## LiVO$_{2}$ (space group I4$_{1}$/amd, tetragonal), neutral vacant O site ($\mathrm{Va_{O}}$), 32-atom cell, from the pure elements
HSE06 results
remark: doubtful: it includes the strain energy of another functional's geometry
energy of formation: 5.65 eV

## Hf$_{4}$NbN$_{4}$(001) surface (space group I4/m, tetragonal), 4.5 Å film
HSE06 results
N(E) within ~0.2 eV of E$_{F}$: 0.465 states/eV per atom

## Mg4Zn2Cd2TeSSe6 (space group Cm)
r²SCAN results
ρ$_{calc}$: 4.294 g cm⁻³
mean NN distance: 2.524 Å
length of lattice vector a: 15.51 Å
length of lattice vector b: 4.200 Å
lattice constant c: 14.59 Å
angle between the a and c axes of the conventional cell: 117.9 deg

## TaRuAu (space group I4mm, tetragonal), Ni-on-Au substitution ($\mathrm{Ni_{Au}}$), 1 in 9
optPBE-vdW results
substitution energy E$_{sub}$: 0.17 eV